Simulation summary

We ran PBE+D3(BJ) on the neutral Te vacancy (site 1 of 4) in TiMo3S4Te4 in P3m1, No. 156 (36-atom cell) and found that its mean radial shift ⟨Δr⟩ of the defect's first neighbours (negative if inward) is 0.286 Å and its maximum host-atom displacement is 1.373 Å.

When a neutral Mo vacancy in MoSSe in P63mc (24-atom cell) is calculated with PBE+D3(BJ), the mean radial shift ⟨Δr⟩ of the defect's first neighbours (negative if inward) is -0.036 Å and the maximum host-atom displacement is 0.090 Å.